Calculated properties

With PET-OMat-S (machine-learned potential), we obtain for neutral antisite tungsten on the platinum sublattice in WCoPt (Imm2, No. 44) (27-atom supercell, elemental reference states) a formation energy of 1.27 eV.